{"formula": "ZrKRbCl6", "sg": "I-4", "xc": "PET-OMAD-S+D3(BJ) (machine-learned potential)", "V/N [Å^3/atom]": 26.1}
{"formula": "W8Ni", "sg": "I4/mmm", "xc": "SG4", "theoretical energy gap [eV]": 0.00}
{"formula": "Al4B3As7", "sg": "Imm2", "xc": "WC", "mh* (harmonic average over directions) [m0]": 0.219}
{"formula": "tetragonal Heusler Rh2MnSb", "xc": "optB88-vdW", "magnetic moment [μB/atom]": 1.07}